Simulation summary

GGA-PBEsol run on ordered ZnS0.25Se0.75 (Cm) finished: photon energy at which the absorption coefficient reaches 10 μm⁻¹ = 2.955 eV, reflectance at 589 nm = 24.97 %, refractive index at 589 nm = 2.975, extinction coefficient k at 589 nm = 0.245, refractive index at 193 nm = 1.670, extinction coefficient k at 193 nm = 2.117
vdW-DF3-opt1 run on intermetallic HfNi4Al3 (R-3m), neutral nickel-on-hafnium antisite defect (Ni_{Hf}), 32-atom cell finished: mean density of states in a window of roughly ±0.4 eV centred on E_F = 0.531 states/eV per atom
HSE06+D3 run on NaTaOCl4 (C2/m), 2D sheet, 1 layer (remark: doubtful) finished: m_e* = 0.97 m_0
vdW-DF-C09 run on MgMoF6 (C2/m), sheet, 1 layer finished: work function φ = 6.07 eV
HSE run on intermetallic Mn3Fe4 (C2/m), (110) slab, 7.6 Å film finished: highest spin moment of any atom = 3.643 Bohr magnetons
r²SCAN run on WV2O6 (P42/mnm) finished: unit-cell parameter a = 4.621 Å, cell length c = 8.867 Å, density = 6.696 g/cm3, avg. NN distance r_NN = 1.936 Å, shortest interatomic distance = 1.928 Å [lab value: a = 4.629, c = 8.912 Å (trirutile, X-ray powder diffraction), density 6.64 g/cm³ (trirutile, powder, X-ray density)]
HSE run on rubidium sodium manganese hydride (Rb2NaMnH6) (P-3m1) finished: m_e* = 1.06 m_0
N12 run on copper aluminum selenide (CuAl2Se4) (I-42m), sulfur at the selenium position (S_{Se}), 1 in 20 finished: mean density of states in a window of roughly ±0.4 eV centred on E_F = 0.503 states/eV per atom
EAM (force field) run on intermetallic MgPdAu6 (Fmmm) finished: mean atomic volume = 17.0 Å³/atom
r²SCAN run on ordered Mg0.5Cd0.5Se0.25Te0.75 (Pmm2), neutral tellurium monovacancy (V_{Te}) (site 2 of 2), 32-atom cell finished: computed largest energy gap near the Fermi level = 1.918 eV, computed E_LUMO − E_HOMO = 1.918 eV
r²SCAN+D3(BJ) run on gallium monochloride (C2/m), 2D sheet, 3 layers finished: direction-averaged hole mass m_h (harmonic mean) = 0.114 m_0
HSE06+D3(BJ) run on Ga8Se3S5 (P1), As substituting for Se (site 1 of 3), 1 in 6 (remark: doubtful) finished: ΔE_sub = 2.24 eV
TM run on ordered Hg0.25Zn0.75Se0.125S0.875 (Cm), close pair (remark: doubtful: it includes the strain energy of another functional's geometry) finished: pair interaction energy (negative = attractive) = 0.079 eV
MACE-MPA-0 (machine-learned potential) run on ordered Cd0.875Zn0.125S0.875Te0.125 (R3m), neutral sulfur monovacancy (V_{S}) (site 6 of 7), 48-atom cell, from the pure elements finished: energy of formation = 2.61 eV
GGA-PBEsol run on intermetallic LaRuNiGa2 (P4/nmm), neutral ruthenium-on-gallium antisite defect (Ru_{Ga}) (5-fold site), 30-atom cell finished: mean density of states in a window of roughly ±0.4 eV centred on E_F = 0.754 states/eV per atom
HSE run on RuPdGeSi (Pmn21), (100) slab, 9.4 Å film finished: computed band gap = 0.00 eV
GGA-PBEsol run on intermetallic TiMo4 (R-3m), (0001) slab, 13.6 Å film finished: specific surface energy = 3.12 J/m2
r²SCAN run on rock-salt niobium carbide (Fm-3m), iron at the niobium position (Fe_{Nb}), 1 in 27 (remark: doubtful) finished: ΔE_sub = 2.92 eV
HSE run on intermetallic Sc3Zr (P4/mmm), (110) slab, 6.8 Å film (remark: doubtful: it includes the strain energy of another functional's geometry) finished: specific surface energy = 1.29 J/m2
GGA-PBEsol run on intermetallic Mg3HfPd4 (I4/mmm), neutral hafnium monovacancy (V_{Hf}), 32-atom cell finished: mean density of states in a window of roughly ±0.4 eV centred on E_F = 0.485 states/eV per atom
HSE06+D3(BJ) run on ordered PtS0.8Se0.6Te0.6 (P3m1), neutral tellurium monovacancy (V_{Te}) (site 2 of 3), 45-atom cell (remark: doubtful: the average over energy may be far from the value at the Fermi level itself, and can even change the other way) finished: mean density of states in a window of roughly ±0.4 eV centred on E_F = 0.175 states/eV per atom
BEEF-vdW run on Sc5Pd4Zn (P4/mmm), (110) surface, 9.2 Å film (remark: doubtful: it includes the strain energy of another functional's geometry) finished: specific surface energy = 1.22 J/m2
HSE run on scandium silver carbide (Sc2Ag2C) (R-3m), (10-11) slab, 11.2 Å film (remark: doubtful: the cells may differ in a second way, such as a distortion that only some of them made, so their differences needn't come from the stated change) finished: work function φ = 2.98 eV
r²SCAN+D3(BJ) run on TiPt2S3Se3 (Cm) finished: computed largest energy gap near the Fermi level = 0.672 eV, computed E_LUMO − E_HOMO = 0.672 eV
PBE0-1/3 run on calcium magnesium vanadium oxide (CaMg6VO8) (P4/mmm) (remark: doubtful) finished: computed largest energy gap near the Fermi level = 4.107 eV
MS1 run on iridium palladium nickel silicide (IrPdNi2Si2) (P4mm) finished: mean density of states in a window of roughly ±0.4 eV centred on E_F = 0.399 states/eV per atom
SOGGA run on magnesium osmium oxide (MgOsO4) (P2/c) finished: mean density of states in a window of roughly ±0.4 eV centred on E_F = 0.590 states/eV per atom
HSE03 run on Ta10W (C2/m), (001) surface, 6.2 Å film finished: work function φ = 3.74 eV
WC run on Au2AsPO8 (P-4) finished: formation energy per atom = -0.93 eV per atom
GGA-PBEsol run on HfS (I41md) finished: computed band gap = 0.00 eV
GGA-PBEsol run on intermetallic Pt3Cu5 (R-3m), nickel at the platinum position (Ni_{Pt}), 1 in 12 finished: mean density of states in a window of roughly ±0.4 eV centred on E_F = 0.561 states/eV per atom
GGA-PBEsol run on iron tin germanide (Fe3Sn2Ge) (P6/mmm) (remark: not the ground state) finished: mean density of states in a window of roughly ±0.4 eV centred on E_F = 0.895 states/eV per atom, spin polarization ratio near the Fermi energy = -42.92 %, highest spin moment of any atom = 1.587 Bohr magnetons